DFT results

monolayer TaOBr$_2$ in the NbOI$_2$ structure, undistorted form, cell fixed to the polar phase by r2SCAN+rVV10 (remark: not checked against measurements; it has no polar well) => energy relative to the polar form 0.0 meV per 8-atom cell
monolayer NbOF$_2$ in the NbOI$_2$ structure, second-lowest form kept from a search in a 2×1 cell, on the polar form's lattice, space group Pmm2 by r2SCAN+rVV10 (remark: not checked against measurements; only roughly relaxed, and may have returned to the polar or another known form) => energy relative to the polar form 0.0 meV per 8-atom cell, magnitude of the electrostatic potential step across it 0.00 V, thickness between its outer atomic planes 3.15 Å